First-principles data

LDA run on ordered Sn1.5Ge1.5N4 in C2, monoclinic finished: computed widest gap in the density of states around E_F = 0.553 eV, computed energy of the lowest unoccupied state relative to the highest occupied state = 0.553 eV
PBE+D3(BJ) run on TaWS2Se2 in P3m1, trigonal, P_S defect (next to 3 Ta), 12.5% P doping finished: unit-cell parameter a = 3.291 Å, lattice parameter c = 12.33 Å, average distance from the dopant site to its 3 nearest neighbors = 2.442 Å, relative change in mean atomic volume = 0.038 %